First-principles data

PBE0 run on YCoZn4 (F-43m, No. 216) finished: calculated minimum direct band gap = 1.158 eV